Within HSE06 hybrid DFT, Ga2AlP3 (Cm) (remark: doubtful: it includes the strain energy of another functional's geometry) is found to have an energy relative to the ordered Imm2 structure of -0.151 meV atom⁻¹. Zn$_2$MgO$_3$ (Cm) was studied in r2SCAN meta-GGA (remark: doubtful: it includes the strain energy of another functional's geometry), where its energy relative to the ordered Imm2 structure equals 0.339 meV atom⁻¹. MoTaHfC$_3$ (C2/c) was studied in DFT-LDA (remark: doubtful: it includes the strain energy of another functional's geometry), where its energy relative to the ordered Imm2 structure equals 0.555 meV atom⁻¹. TiZrHfN$_3$ (C2/m) was studied in optB86b-vdW (remark: doubtful: it includes the strain energy of another functional's geometry), where its energy relative to the ordered Imm2 structure equals 1.679 meV atom⁻¹. Zn$_2$CdSe$_3$ (Cm) (Cm order) was studied in DFT-LDA (remark: doubtful: it includes the strain energy of another functional's geometry), where its energy relative to the ordered Imm2 structure equals 10.42 meV atom⁻¹. Within r2SCAN meta-GGA, MoTi$_3$N$_2$ (C222) (remark: doubtful: it includes the strain energy of another functional's geometry) is found to have an energy relative to the ordered Imm2 structure of 7.219 meV atom⁻¹. Cd$_2$PbS$_3$ (Cc) (P1 order) was studied in RPBE, where its energy relative to the ordered Imm2 structure equals 0.035 meV atom⁻¹. Sr$_6$SiGeO$_2$ (Pmma) (Pmma order with 33% unlike pairs) was studied in MACE-MPA-0 (machine-learned potential), where its energy relative to the ordered Imm2 structure equals 1.469 meV atom⁻¹. Within r2SCAN meta-GGA, AlGa$_2$In$_2$P$_5$ (F222) is found to have an energy relative to the ordered Imm2 structure of -2.804 meV atom⁻¹. Ga$_3$PAs$_2$ (Cc) was studied in revPBE, where its energy relative to the ordered Imm2 structure equals -0.477 meV atom⁻¹. SbNbCl4I4 (Cmmm) was studied in PBE+D3(BJ) (remark: doubtful: the cells may differ in a second way, such as a distortion that only some of them made, so their differences needn't come from the stated change), where its energy relative to the ordered Imm2 structure equals 2.796 meV atom⁻¹.